DFT results

| formula | symmetry | system | theory | remark | result |
|---|---|---|---|---|---|
| monoclinic Al₂In₂N₃Sb | No. 6 | under biaxial strain of -1.5% in the (100) plane | r2SCAN | - | longest center-to-vertex distance in the N coordination polyhedron 1.979 Å; perpendicular strain ε⊥ along the (100) normal 1.246 % |
| orthorhombic CN | No. 58 | under biaxial strain of +1.6% in the (010) plane | r2SCAN | - | longest center-to-vertex distance in the N coordination polyhedron 1.489 Å; perpendicular strain ε⊥ along the (010) normal -0.836 % |
| monoclinic AlGaB₂N₄ | No. 6 | under biaxial strain of -3% in the (010) plane | r2SCAN | - | longest center-to-vertex distance in the N coordination polyhedron 1.684 Å; perpendicular strain ε⊥ along the (010) normal 1.709 % |
| orthorhombic Cr₄N | No. 65 | - | r2SCAN | - | longest center-to-vertex distance in the N coordination polyhedron 1.931 Å |
| orthorhombic Sn₂CN₄ | No. 41 | ε_[001] = +1.2%, uniaxial | r2SCAN | - | longest center-to-vertex distance in the N coordination polyhedron 2.044 Å; average Poisson strain -0.107 % |
| YScIn2N4 | Pmm2 | - | r2SCAN | - | longest center-to-vertex distance in the N coordination polyhedron 2.432 Å |
| PNO | I212121 | - | r2SCAN | - | longest center-to-vertex distance in the N coordination polyhedron 1.558 Å |
| orthorhombic MoYN₃ | No. 40 | under biaxial strain of -0.75% in the (010) plane | r2SCAN | - | longest center-to-vertex distance in the N coordination polyhedron 2.152 Å; perpendicular strain ε⊥ along the (010) normal 0.735 % |
| orthorhombic Al₂GaN₃ | No. 44 | under 12 GPa pressure | r2SCAN | - | longest center-to-vertex distance in the N coordination polyhedron 1.927 Å; volumetric change -5.093 % |
| orthorhombic Al₂InB₂N₅ | No. 44 | - | HSE06 | - | longest center-to-vertex distance in the N coordination polyhedron 2.097 Å |
| AlB2N3 | P3m1 | +1% uniaxial strain along [11-20] | r2SCAN | doubtful: a label or description may not fit the structure that was computed | longest center-to-vertex distance in the N coordination polyhedron 1.690 Å |
| Mo3WN2 | Pmm2 | - | r2SCAN | - | longest center-to-vertex distance in the N coordination polyhedron 2.237 Å |
| orthorhombic InSc₂N₃ | No. 71 | under biaxial strain of -0.8% in the (010) plane | r2SCAN | - | longest center-to-vertex distance in the N coordination polyhedron 2.315 Å; perpendicular strain ε⊥ along the (010) normal 0.615 % |
| orthorhombic In₅NP₃As | No. 44 | ε_[100] = -3%, uniaxial | r2SCAN | - | longest center-to-vertex distance in the N coordination polyhedron 2.286 Å; average Poisson strain 0.924 % |
| orthorhombic Al₃GaN₃P | No. 38 | under 15 GPa pressure | r2SCAN | - | longest center-to-vertex distance in the N coordination polyhedron 1.967 Å; volumetric change -7.801 % |
| triclinic FeN₄ | No. 2 | under biaxial strain of -3% in the (001) plane | r2SCAN | - | longest center-to-vertex distance in the N coordination polyhedron 1.478 Å; perpendicular strain ε⊥ along the (001) normal 1.688 % |
| monoclinic Al₂InNAs₂ | No. 8 | under 8 GPa pressure | r2SCAN | - | longest center-to-vertex distance in the N coordination polyhedron 2.184 Å; volumetric change -7.328 % |
| orthorhombic Si₂CN₄ | No. 41 | ε_[100] = +2.4%, uniaxial | HSE06 | - | longest center-to-vertex distance in the N coordination polyhedron 1.738 Å; average Poisson strain -0.470 % |
| CBrN | Pmmn | at 2 GPa | HSE06+D3 | - | longest center-to-vertex distance in the N coordination polyhedron 1.156 Å; volumetric change -17.67 % |
| Mg2PN3 | Cmc21 | +2% biaxial strain in the (100) plane | r2SCAN | - | longest center-to-vertex distance in the N coordination polyhedron 1.707 Å; perpendicular strain ε⊥ along the (100) normal -1.237 % |
| monoclinic Al₃ScN₄ | No. 6 | under biaxial strain of +1% in the (100) plane | r2SCAN | - | longest center-to-vertex distance in the N coordination polyhedron 2.154 Å; perpendicular strain ε⊥ along the (100) normal -0.972 % |
| orthorhombic Al₃Ga₂N₅ | No. 44 | under 15 GPa pressure | r2SCAN | - | longest center-to-vertex distance in the N coordination polyhedron 1.921 Å; volumetric change -6.189 % |
| orthorhombic Al₂GaB₂N₅ | No. 44 | under 2 GPa pressure | r2SCAN | - | longest center-to-vertex distance in the N coordination polyhedron 1.921 Å; volumetric change -0.768 % |
| monoclinic CaC₂N₂Se₂ | No. 15 | ε_[010] = +1.2%, uniaxial | HSE06 | - | longest center-to-vertex distance in the N coordination polyhedron 1.171 Å |
| orthorhombic AlGaScN₃ | No. 44 | ε_[010] = +1.5%, uniaxial | PBEsol | - | longest center-to-vertex distance in the N coordination polyhedron 2.206 Å; average Poisson strain -0.388 % |
| gamma-P₃N₅ | - | ε_[100] = -2%, uniaxial | r2SCAN | - | longest center-to-vertex distance in the N coordination polyhedron 1.723 Å; average Poisson strain 0.164 % |
| MoN2F4 | P-1 | at 1 GPa | r2SCAN+rVV10 | - | longest center-to-vertex distance in the N coordination polyhedron 1.093 Å; volumetric change -6.304 % |
| monoclinic Ga₃InAs₃N | No. 6 | ε_[001] = +2.4%, uniaxial | r2SCAN | - | longest center-to-vertex distance in the N coordination polyhedron 1.981 Å; average Poisson strain -0.549 % |
| orthorhombic GaInSc₂N₄ | No. 38 | - | r2SCAN | - | longest center-to-vertex distance in the N coordination polyhedron 2.167 Å |
| Ba2N2F | C2/c | -1% biaxial strain in the (001) plane | r2SCAN | - | longest center-to-vertex distance in the N coordination polyhedron 1.282 Å; perpendicular strain ε⊥ along the (001) normal 0.660 % |
| monoclinic Ga₃GeCN₃ | No. 6 | under 1.5 GPa pressure | r2SCAN | - | longest center-to-vertex distance in the N coordination polyhedron 1.976 Å; volumetric change -0.762 % |
| triclinic CF₅NS₂ | No. 2 | under 2 GPa pressure | r2SCAN+D3(BJ) | - | longest center-to-vertex distance in the N coordination polyhedron 1.218 Å; volumetric change -12.29 % |